At the OFR2 level, Zr3Bi2 (R-3m) shows an average volume per atom of 25 Å^3/atom.
According to hybrid DFT (HSE06), ScRhNiGa (F-43m) has an average volume per atom of 14 Å^3/atom.
At the rVV10 level, HRhSe2 (Pmn2_1) shows an average volume per atom of 19 Å^3/atom.
At the DFT (PBEsol) level, NbV2Si6 (C222) shows an average volume per atom of 13 Å^3/atom.
At the SCAN+rVV10 level, TiSiC2 (R3m) shows an average volume per atom of 12 Å^3/atom.
According to GFN1-xTB (tight binding), In4P2AsSb (P3m1) (under 4 GPa) has an average volume per atom of 27 Å^3/atom.
According to hybrid DFT (HSE06), Ca2Cu2AsBi (Amm2) has an average volume per atom of 23 Å^3/atom.
According to DFT (r2SCAN), MnFeAl4 (P4/mmm) (remark: doubtful) has an average volume per atom of 13 Å^3/atom.
According to AM05, La3YO (Pm-3m) (under 1.5 GPa) has an average volume per atom of 26 Å^3/atom.
At the HSE12s+SOC level, W3S8O (Cmmm) shows an average volume per atom of 26 Å^3/atom.
According to DFT (r2SCAN), CsK3H4 (I4/mmm) (at 3 GPa) has an average volume per atom of 22 Å^3/atom.
At the OFR2 level, Sc4O (Pm-3m) shows an average volume per atom of 19 Å^3/atom.
According to r2SCAN+D3(BJ), Ca2Ti2SnSiO10 (C2) ((010)-plane biaxial strain: +1.5%) has an average volume per atom of 12 Å^3/atom.
At the hybrid DFT (HSE06) level, SrLa2Se2F4 (I4/mmm) shows an average volume per atom of 19 Å^3/atom.
According to SevenNet-0 (machine-learned potential), Cu2GeTe3 (Cm) has an average volume per atom of 28 Å^3/atom.
At the DFT (PBEsol) level, Fr2WOCl5 (I4mm) (under 2 GPa) shows an average volume per atom of 27 Å^3/atom.
According to DFT (LDA), Cu3AlGa2S6 (C2/m) has an average volume per atom of 18 Å^3/atom.
According to DFT (PBEsol), VPd5 (Cmmm) has an average volume per atom of 14 Å^3/atom.
According to optB86b-vdW, HfNb4 (C2/m) has an average volume per atom of 19 Å^3/atom.
According to DFT (PBEsol), La2Cu2GeAl (P-6m2) has an average volume per atom of 22 Å^3/atom.
At the DFT (r2SCAN) level, NbRhCo2Ni2 (Imm2) shows an average volume per atom of 12 Å^3/atom.
According to CHGNet 0.3.0 (machine-learned potential), Lu2AsBi (R-3m) (+2.4% biaxial strain in the (0001) plane) has an average volume per atom of 27 Å^3/atom.
At the DFT (PBEsol) level, K2Ag2ZrS4 (C222) shows an average volume per atom of 25 Å^3/atom.
At the MACE-MPA-0 (machine-learned potential) level, HfTaIn4 (P4/mmm) ((001)-plane biaxial strain: +1%) shows an average volume per atom of 23 Å^3/atom.